First-principles data

Compound	Case	Theory	Remark	Surface energy [J/m²]
(001) surface of ferroelectric orthorhombic Hf0.5Zr0.5O2 (Pca2_1)	polar axis c, with water at a chemical potential of -1.5 eV from a free molecule's energy at 0 K, lowest termination found, mean of both sides, with H⁺ taken off on the polarization's positive face and H⁺ added on its negative one	r²SCAN+rVV10	this method missed its lab check	1.63
(112) surface of tetragonal (P42/nmc) ZrO2	indexed on the primitive cell, with water at a chemical potential of -1.5 eV from a free molecule's energy at 0 K, lowest termination found	r²SCAN+rVV10	this method missed its lab check	1.53
the (100) surface of cubic (Fm-3m) HfO2	bare, lowest termination found	r²SCAN+rVV10	not checked against measurements; keeps its phase only while its symmetry is held	2.98
(210) surface of brookite (Pbca) TiO2	long axis a, bare, lowest termination found	r²SCAN+rVV10	not checked against measurements	1.13